Calculated properties

1. Br2Ti (space group C2/m, no. 12): HSE06+D3 (remark: doubtful: the k-points may have missed a band edge, or a crossing of bands) calculated band gap 0.7 eV
2. AlGa3P3Sb (space group Pmm2, no. 25), neutral antisite Ga on the Sb sublattice, periodic cell with 32 atoms: r²SCAN (remark: doubtful: the moment doesn't fit the electron count, so bands are partly filled on this k-mesh) total spin magnetic moment of the cell 0.667 Bohr magnetons, largest local spin magnetic moment μ_spin 0.081 Bohr magnetons
3. Cl2Li (space group P-1, no. 2): SG4 calculated band gap 2.6 eV
4. FeHf2V3 (space group P63/mmc, no. 194), (10-10) surface plane, 13.3-Å-thick slab: r²SCAN mean nearest-neighbour distance 2.587 Å, film thickness (nucleus to nucleus) 11.81 Å, smallest interatomic separation 2.392 Å
5. Au4CuSn3 (space group P-6m2), Ni substituting for Cu, 1 in 4: GGA-PBEsol density of states within about 0.4 eV of the Fermi energy 0.459 states/eV per atom
6. HfRh2Y2 (space group P4/mbm, no. 127), (100) surface plane, 10.4-Å-thick slab: MACE-MPA-0 (machine-learned potential) surface energy σ 1.4 J m-2
7. Au6Ag5In (space group Immm), (001) surface, 12.2 Å film: HSEsol calculated band gap 0.0 eV
8. AgSe2Y (space group P-421m, no. 113), (100) surface plane, 6.6-Å-thick slab: HSE surface energy σ 0.4 J m-2
9. Cl6CuIr (space group C2/m, no. 12): GGA-PBEsol density of states within about 0.4 eV of the Fermi energy 0.831 states/eV per atom, largest local spin magnetic moment μ_spin 0.000 Bohr magnetons
10. B3FeMn (space group Cmcm, no. 63), (001) surface plane, 8.8-Å-thick slab: GGA-PBEsol density of states within about 0.2 eV of the Fermi energy 0.545 states/eV per atom, spin polarization around the Fermi energy -26.58 %, largest local spin magnetic moment μ_spin 2.271 Bohr magnetons
11. Br2Cl4Cs2Te (space group I4/mmm, no. 139), (100) surface plane, 7.5-Å-thick slab: HSE EA 3.4 eV
12. Pd3V (space group Pm-3m, no. 221), (111) surface plane, 6.6-Å-thick slab: HSE density of states within about 0.2 eV of the Fermi energy 0.376 states/eV per atom, spin polarization around the Fermi energy 15.03 %, largest local spin magnetic moment μ_spin 2.325 Bohr magnetons
13. Al9MgSc2 (space group P4/mmm, no. 123), Hf replacing Sc, 1 of 8 replaced: SOGGA11 (remark: doubtful: it includes the strain energy of another functional's geometry) substitutional energy 0.3 eV
14. B4Nb3V (space group Pc, no. 7): r²SCAN heat of formation -0.8 eV/atom
15. ordered Sn0.125Ge0.125Si0.75 (space group Pmm2, no. 25), neutral missing Sn atom, supercell size: 32 atoms, reference: pure elements: LAK (remark: doubtful: it includes the strain energy of another functional's geometry) E_form 2.5 eV
16. S5TeZn6 (space group R3, no. 146), Se replacing S (site 3 of 3), 1 of 20 replaced: AM05 calculated width of the largest electronic gap close to E_F 1.628 eV, calculated HOMO-LUMO energy gap ΔE_HL 1.628 eV